Simulation summary

We ran PBEsol on nitinol (Pnma, no. 62) (remark: doubtful) and found that its bulk resistivity at room temperature is 77.6 μΩ cm. Experimentally, TiNi (phase not stated) has a resistivity of 100 μΩ cm.
We ran r²SCAN on Mg₂Pt₅Cu (I4/mmm, no. 139) and found that its bulk resistivity at room temperature is 10.1 μΩ cm.